At the PBEsol level, Ti3Co2Ga (space group P4/mmm) shows a second-order elastic constant C33 of 238.5 GPa, a second-order elastic constant C44 of 58.58 GPa, a Hill-averaged Poisson ratio of 0.356, a v_L (polycrystal) of 5.814 km/s, an aggregate shear-wave velocity V_S of 2.751 km/s and a Debye temperature from elastic constants of 386.8 K.